DFT results

harmonic transition-state theory on optB88-vdW//rev-vdW-DF2 gives the reaction Ru(acac)2(CO)2* → Ru(acac)2(CO)* + CO* on Ru(0001) precovered with 5.7 NH per nm² (1.59 nm² cell, acac: acetylacetonate) (remark: the same calculation in rev-vdW-DF2 missed its lab check on clean surfaces' barriers; any barrier to entering the layer is left out; may be too fast, as any rise to the separated fragments isn't counted) a decadic logarithm of the reactive sticking coefficient at 300 °C in the absence of blocking by the layer of 0.0.
harmonic transition-state theory on optB88-vdW//rev-vdW-DF2 predicts that the reaction MoH2Cp2* → MoH2(cyclo[CCHCHCHCH])(Cp)* + H* on Mo(110) precovered with 11.4 NH per nm² (in-plane cell area 1.75 nm²) (remark: the same calculation in rev-vdW-DF2 missed its lab check on clean surfaces' barriers; the layer rearranges into a higher form than its reference, and a lower one may exist; the barrier may be too low, as DFT didn't follow the whole path; may be too fast, as any rise to the separated fragments isn't counted) has a decadic logarithm of the reactive sticking coefficient at 300 °C in the absence of blocking by the layer of -9.9.